First-principles data

Crystal & Space group & Case & Method & Remark & Formation energy [eV] \\
\hline
Ge1 Sn3 & No. 10 & neutral Ge vacancy, 32-atom supercell, Sn-rich conditions & PET-OMat-S (machine-learned potential) & - & 1.0 \\
6H-ZnS & - & neutral Zn vacancy (site 3 of 3), 36-atom supercell, Zn-rich conditions & revPBE+D3 & doubtful: it includes the strain energy of another functional's geometry & 4.4 \\